First-principles data

- tetragonal O₃PbTi (space group No. 99), Co_Ti center, in the growth that favours it most: r2SCAN with HSE06 band edges defect formation enthalpy with the Fermi energy at midgap 0.16 eV
- SeTeZn₂ (space group No. 115), V_Te center, in the growth that favours it most: r2SCAN+rVV10 with HSE06 band edges defect formation enthalpy with the Fermi energy at midgap 2.03 eV
- AlGa₃P₄ (space group No. 121), Mg_Al center, in the growth that favours it most: r2SCAN with HSE06 band edges defect formation enthalpy with the Fermi energy at midgap 0.53 eV
- SrNH (space group Pnma), P on N's site, in the growth that favours it most: r2SCAN with HSE06 band edges (remark: further charges may be stable) defect formation enthalpy with the Fermi energy at midgap 1.96 eV